Simulation summary

With PET-OMAD-S (machine-learned potential), we obtain for Ge3Sn2Se4Te (space group R3m) a lowest zone-center optical phonon frequency (negative if imaginary) of 32.49 cm-1. With r2SCAN+rVV10, we obtain for CaGeBr₄ (space group C2/m) a mean atomic volume of 30.6 Å3/atom. With DFT-PBEsol, we obtain for chalcopyrite AgGaSe2 (space group I-42d) (+2.4% uniaxial strain along [110]) a strain energy of 2.408 meV per atom and a uniaxial tensile stress (negative in compression) of 1.317 GPa. With vdW-DF-cx, we obtain for the zinc tin fluoride ZnSnF₆ (space group R3̄) a calculated direct band gap of 3.901 eV. Calculations on the potassium rubidium silver selenide KRb₃Ag₄Se₄ (space group I4mm) (applied [001]–[110] shear of +1.8%) with DFT-r2SCAN yield a calculated direct band gap of 0.960 eV. With PET-OMat-S (machine-learned potential), we obtain for Cr₂WRh₉ intermetallic (space group P3̄m1) an elastic stiffness coefficient c44 of 132.4 GPa, a Poisson's ratio (Voigt–Reuss–Hill average) of 0.223, a speed of sound (longitudinal, polycrystalline) of 5.872 km s⁻¹, a transverse sound velocity vt of the polycrystalline aggregate of 3.507 km s⁻¹ and a ΘD (elastic) of 480.6 K. Calculations on the iridium germanide IrGe₂ (space group Pnnm) with DFT-HSE06 yield a ΘD (elastic) of 350.7 K. With DFT-PBEsol, we obtain for NbZn₂Al₃ intermetallic (space group P4/mmm) a B0 of 102 GPa.